1. AgCuAl3 in P3m1, (11-20) surface, 4.3 Å film: DFT-PBE (remark: doubtful) density of states within about 0.2 eV of the Fermi level 0.376 states/eV per atom
2. Sb2SeTe2, sheet, under +1.2% of biaxial strain in its plane: DFT-HSE06 calculated widest gap near the Fermi level 0.960 eV, calculated gap between filled and empty levels 0.960 eV